We ran HSE06 on r2SCAN geometries on a Zn atom (bonded to 3 O and 1 H; to 3 O without the defect; 1.71 Å from the defect) at an O vacancy holding two H (charge 0; as two H on metals; the missing O was bonded to 1 Ga and 2 Zn; nearest metals Zn at 1.7 Å, Ga at 2.2 Å, Zn at 2.6 Å, Zn at 3.3 Å and Ga at 3.7 Å) in InGaZnO$_{4}$ (amorphous, low density, 5.53 g/cm³) (remark: such values missed their lab check; a learned potential made the glass; includes a lasting rearrangement of the glass) and found that its ⁶⁷Zn quadrupolar coupling constant C_Q is -10.6 MHz.